Relaxed structures from a DFT study of these cases:
- trimethylgallium adsorbed on a full inhibitor layer of butanethiol (bound by BuSH + OH* → C4H9S* + H2O; 3.3 per nm²) on amorphous HfO2 with 6.7 OH per nm²
- the reaction O-H* + GaMe3 → O-GaMe2* + CH4 (GaMe3 = trimethylgallium) at a full inhibitor layer of butanethiol (bound by BuSH + OH* → C4H9S* + H2O; 3.3 per nm²) on amorphous HfO2 with 6.7 OH per nm²
- the reaction [C4H9S]* + GaMe3 → Me* + [C4H9S]GaMe2 (GaMe3 = trimethylgallium) at a full inhibitor layer of butanethiol (bound by BuSH + OH* → C4H9S* + H2O; 3.3 per nm²) on amorphous HfO2 with 6.7 OH per nm²
- trimethylgallium adsorbed on a full inhibitor layer of butanethiol (bound by BuSH + OH* → C4H9S* + H2O; 3.3 per nm²), less one molecule per cell, on amorphous HfO2 with 6.7 OH per nm²
- the reaction O-H* + GaMe3 → O-GaMe2* + CH4 (GaMe3 = trimethylgallium) at a full inhibitor layer of butanethiol (bound by BuSH + OH* → C4H9S* + H2O; 3.3 per nm²), less one molecule per cell, on amorphous HfO2 with 6.7 OH per nm²
- the reaction [C4H9S]* + GaMe3 → Me* + [C4H9S]GaMe2 (GaMe3 = trimethylgallium) at a full inhibitor layer of butanethiol (bound by BuSH + OH* → C4H9S* + H2O; 3.3 per nm²), less one molecule per cell, on amorphous HfO2 with 6.7 OH per nm²

They can include metastable forms and reference structures, such as a clean host or a free molecule. Learned potentials proposed many of the starting structures, and made any amorphous part.

A slab (C15GaH47Hf28O60S3), relaxed in r2SCAN+rVV10 with the first 49 atoms held:
154
Lattice="11.0452 0 0 -0.3012 10.8186 0 0 0 30" pbc="T T F"
H 3.936 6.808 6
O 4.147 7.473 6.655
H 0.503 1.544 7.021
H 2.618 3.776 7.005
O 1.034 0.885 7.479
O 1.971 3.436 7.627
H 6.892 8.544 7.691
O 1.544 9.102 7.87
O 9.528 8.735 8.066
Hf 3.057 7.979 8.209
H 4.377 10.627 8.22
O 2.018 6.307 8.3
O 4.565 9.685 8.312
O 6.901 8.257 8.61
Hf -0.088 9.996 8.559
O 10.165 4.413 8.75
Hf 2.333 1.742 8.914
O 4.261 1.958 8.916
Hf 1.026 4.792 8.981
H 6.879 6.044 8.958
O 9.872 0.572 9.287
O 6.962 5.309 9.578
O 7.571 2.533 9.751
Hf 8.725 8.243 9.782
O 1.72 0.124 9.932
Hf 5.617 9.168 10.042
O 1.548 3.061 10.13
Hf 8.717 4.309 10.109
O 3.958 7.954 10.117
Hf 5.618 2.347 10.356
O 9.403 6.454 10.389
O 10.53 9.066 10.431
O 5.564 0.263 10.567
Hf 8.797 1.012 10.78
O 7.66 9.826 10.836
O 0.983 5.385 10.872
O 5.046 4.194 10.951
O 6.887 7.56 10.973
O 9.74 2.813 11.216
Hf 6.206 5.764 11.69
O 1.466 8.172 11.661
Hf 0.733 10.249 11.7
Hf -0.152 6.857 11.828
Hf 0.517 3.438 11.92
O 7.726 4.499 11.956
O 4.279 2.079 12.061
O 6.846 1.814 12.203
Hf 3.387 7.977 12.179
O 5.192 9.052 12.168
O 9.968 0.19 12.259
O 1.006 1.5 12.359
O 4.183 6.154 12.358
O 10.275 5.033 12.61
O 2.799 10.186 12.588
Hf 5.136 0.319 12.683
Hf 7.377 8.713 12.739
Hf 4.024 3.962 12.801
O 9.393 8.121 12.799
O 2.039 4.132 13.176
O 6.833 6.865 13.413
O 6.666 10.446 13.539
Hf 7.381 3.184 13.594
O 5.777 4.393 13.608
O 0.422 9.894 13.71
O 0.387 6.849 13.908
Hf 10.775 1.07 13.99
O 8.839 1.794 14.283
O -0.031 3.14 14.252
O 3.036 8.07 14.264
O 3.79 2.766 14.518
O 4.42 0.152 14.637
Hf 10.269 5.125 14.591
Hf 10.13 8.607 14.745
Hf 2.223 10.087 14.738
O 8.263 4.741 14.842
O 7.888 8.701 14.928
O 6.456 1.918 15.016
O 1.569 1.16 15.059
Hf 1.935 3.309 15.129
Hf 7.883 0.255 15.158
H 4.888 7.515 15.208
Hf 7.484 6.666 15.292
O 9.574 10.531 15.35
O 3.302 5.221 15.388
Hf 1.885 6.828 15.405
O 9.506 6.829 15.605
O 0.826 5.019 15.834
O 0.908 8.597 15.825
O 5.468 7.071 15.854
Hf 4.635 1.709 15.989
H 6.335 3.593 16.643
O 5.382 3.606 16.788
O 2.89 2.686 16.917
Hf 4.481 5.501 16.922
O 3.003 7.108 17.159
S 3.138 10.426 17.208
H 8.415 4.122 17.275
S 6.801 0.607 17.419
H 3.115 8.029 17.456
H 1.356 0.705 17.566
H 3.01 3.308 17.671
H 10.609 5.377 17.8
S 7.03 5.997 17.865
C 2.03 0.165 18.231
C 8.017 4.479 18.23
H 0.642 9.135 18.215
H 5.638 9.335 18.209
H 7.401 9.425 18.381
O 3.487 4.765 18.481
C 6.466 9.969 18.532
H 7.318 3.735 18.612
H 9.739 6.675 18.583
C 10.204 5.701 18.762
H 2.437 0.884 18.946
C 0.999 9.866 18.948
H 2.817 5.261 18.956
H 10.527 0.186 19.051
C 9.142 4.714 19.226
H 9.607 3.736 19.407
H 1.037 6.572 19.407
H 4.386 7.789 19.407
H 1.681 9.337 19.625
H 5.137 1.11 19.716
H 9.639 8.659 19.667
C -0.18 10.433 19.735
C 0.296 5.849 19.763
H 5.36 3.741 19.877
H 0.795 4.888 19.931
H 4.165 10.338 20.026
C 6.308 10.381 19.987
H 8.723 5.038 20.182
C 5.268 0.204 20.318
H 7.424 0.242 20.263
C 4.407 7.3 20.385
C 10.043 9.35 20.412
H 0.489 0.328 20.48
H 3.471 6.754 20.503
H 6.436 9.477 20.596
Ga 5.984 6.134 20.659
H -0.068 6.201 20.731
C 5.796 4.178 20.775
H 8.207 7.445 20.768
H 6.74 3.679 21.006
H 9.203 9.762 20.973
H 4.427 8.099 21.13
H 10.651 8.762 21.104
C 7.551 6.984 21.507
H 5.102 3.964 21.595
C 5.149 0.549 21.795
H 4.184 1.006 22.022
H 5.927 1.255 22.095
H 8.143 6.258 22.07
H 7.235 7.772 22.195
H 4.95 10.473 22.416

A slab (C9H32Hf28O60S2), relaxed in r2SCAN+rVV10 with the first 49 atoms held:
131
Lattice="11.0452 0 0 -0.3012 10.8186 0 0 0 30" pbc="T T F"
H 3.936 6.808 6
O 4.147 7.473 6.655
H 0.503 1.544 7.021
H 2.618 3.776 7.005
O 1.034 0.885 7.479
O 1.971 3.436 7.627
H 6.892 8.544 7.691
O 1.544 9.102 7.87
O 9.528 8.735 8.066
Hf 3.057 7.979 8.209
H 4.377 10.627 8.22
O 2.018 6.307 8.3
O 4.565 9.685 8.312
O 6.901 8.257 8.61
Hf -0.088 9.996 8.559
O 10.165 4.413 8.75
Hf 2.333 1.742 8.914
O 4.261 1.958 8.916
Hf 1.026 4.792 8.981
H 6.879 6.044 8.958
O 9.872 0.572 9.287
O 6.962 5.309 9.578
O 7.571 2.533 9.751
Hf 8.725 8.243 9.782
O 1.72 0.124 9.932
Hf 5.617 9.168 10.042
O 1.548 3.061 10.13
Hf 8.717 4.309 10.109
O 3.958 7.954 10.117
Hf 5.618 2.347 10.356
O 9.403 6.454 10.389
O 10.53 9.066 10.431
O 5.564 0.263 10.567
Hf 8.797 1.012 10.78
O 7.66 9.826 10.836
O 0.983 5.385 10.872
O 5.046 4.194 10.951
O 6.887 7.56 10.973
O 9.74 2.813 11.216
Hf 6.206 5.764 11.69
O 1.466 8.172 11.661
Hf 0.733 10.249 11.7
Hf -0.152 6.857 11.828
Hf 0.517 3.438 11.92
O 7.726 4.499 11.956
O 4.279 2.079 12.061
O 6.846 1.814 12.203
Hf 3.387 7.977 12.179
O 5.192 9.052 12.168
O 9.968 0.186 12.258
O 1.006 1.498 12.357
O 4.19 6.153 12.366
O 10.285 5.042 12.612
O 2.807 10.198 12.579
Hf 5.113 0.308 12.685
Hf 7.384 8.741 12.729
Hf 4.043 3.958 12.806
O 9.39 8.11 12.819
O 2.059 4.125 13.163
O 6.812 6.876 13.388
O 6.669 10.462 13.521
Hf 7.398 3.167 13.593
O 5.798 4.399 13.598
O 0.433 9.902 13.718
O 0.384 6.852 13.936
Hf 10.786 1.072 13.995
O -0.024 3.155 14.219
O 2.995 8.098 14.244
O 8.852 1.787 14.29
O 4.431 0.155 14.65
O 3.829 2.79 14.563
Hf 10.288 5.144 14.603
O 8.282 4.732 14.818
Hf 10.154 8.587 14.773
Hf 2.231 10.08 14.755
O 7.842 8.686 14.925
O 6.483 1.92 15.042
O 1.562 1.2 15.077
Hf 1.931 3.35 15.097
Hf 7.888 0.231 15.153
Hf 7.466 6.61 15.188
H 5.119 5.988 15.266
O 9.574 10.51 15.343
O 3.285 5.231 15.402
Hf 1.955 6.807 15.42
O 9.472 6.82 15.649
O 0.812 5.006 15.85
O 0.92 8.609 15.839
Hf 4.693 1.721 16.001
O 5.686 6.177 16.049
O 2.999 2.933 16.92
H 6.394 3.594 17.03
O 5.446 3.445 17.092
O 2.955 6.951 17.237
S 3.093 10.527 17.227
S 6.795 0.393 17.415
Hf 4.117 5.081 17.36
H 1.185 0.597 17.511
H 2.64 2.874 17.818
H 2.977 7.732 17.8
H 5.591 9.013 17.826
H 7.363 9.045 17.938
H 0.93 8.934 18.114
C 1.901 0.14 18.199
C 6.445 9.563 18.228
H 6.43 6.462 18.543
H 10.009 10.36 18.638
H 2.193 0.883 18.946
O 2.968 4.505 18.877
C 5.478 6.05 18.903
C 1.003 9.727 18.863
H 9.969 7.931 19.252
H 4.965 6.878 19.413
C 10.656 9.977 19.436
H 2.896 4.971 19.71
H 5.722 5.321 19.686
H 1.673 9.373 19.655
C 6.363 9.679 19.743
H 5.155 0.391 19.836
H 4.228 9.577 19.897
C 10.059 8.703 20.021
H 7.184 10.309 20.101
H 6.528 8.675 20.153
H 10.699 10.76 20.201
C 5.038 10.218 20.262
H 9.068 8.875 20.442
H 10.692 8.302 20.815
C 5.005 10.287 21.782
H 4.047 10.665 22.144
H 6.088 0.129 22.162
H 5.163 9.3 22.222

A molecule (C6GaH15S), relaxed in r2SCAN+rVV10:
23
C6GaH15S
C 3.069 -1.4 0.882
C 2.346 -0.757 -0.293
C 0.906 -1.235 -0.422
C 0.145 -0.608 -1.58
S -0.092 1.206 -1.424
H 4.1 -1.052 0.957
H 2.569 -1.163 1.824
H 3.09 -2.488 0.786
H 2.878 -0.979 -1.225
H 2.352 0.331 -0.187
H 0.898 -2.324 -0.559
H 0.368 -1.038 0.513
H -0.83 -1.077 -1.707
H 0.695 -0.745 -2.514
Ga -1.779 1.371 -0.034
C -2.65 -0.241 0.645
H -2.246 -1.161 0.224
H -3.72 -0.199 0.433
H -2.538 -0.283 1.731
C -2.305 3.194 0.414
H -2.254 3.345 1.494
H -1.665 3.929 -0.071
H -3.338 3.375 0.11
